Computed values

transition-state theory on rev-vdW-DF2//r²SCAN+rVV10 predicts that the reaction HfCp(NMe2)3 → Hf(C5H5)(NMe2)2* + NMe2* (HfCp(NMe2)3 = (cyclopentadienyl)tris(dimethylamido)hafnium) on bare TiC(100) slab (in-plane cell area 1.21 nm², pressure of the gas 10 Pa) (remark: this method missed its lab check on sticking probabilities; a higher saddle may lie on the way; crowded by its periodic images; the product can fall back, so it assumes a further step that takes 1 s; the saddle covers only part of the step; the saddle may be that of another motion) has a base-10 logarithm of the per-site net rate in s⁻¹ at 150 °C, assuming no competing reactions of -1.1, a base-10 logarithm of the per-site net rate in s⁻¹ at 250 °C, assuming no competing reactions of -4.7, a base-10 logarithm of the per-site net rate in s⁻¹ at 350 °C, assuming no competing reactions of -7.1 and a base-10 logarithm of the per-site net rate in s⁻¹ at 450 °C, assuming no competing reactions of -8.8.